First-principles data

Crystal, Space group, Functional, Result
CuPdPuO6, P-1, r²SCAN+U, "electrons per atom (filled shells, Pu 5f) 4.8; band centre from the valence band top (filled shells, Pu 5f) -2.07 eV; electrons per atom (filled shells, O 2p) 4.6; band centre from the valence band top (filled shells, O 2p) -3.46 eV"
Ca4CuZn3, Pmm2, r²SCAN, elastic constant (C11) 43.6 GPa; elastic constant (C12) 27.9 GPa; elastic constant (C13) 29.7 GPa; elastic constant (C22) 64.3 GPa; elastic constant (C23) 26.5 GPa; elastic constant (C33) 49.2 GPa